Simulation summary

Calculations on La2YC3O9F3 [Amm2] with hybrid DFT (HSE06) (remark: doubtful: it includes the strain energy of another functional's geometry) yield a mixing energy relative to LaCO3F and YCO3F in the P-62m structure of 6.838 meV atom⁻¹.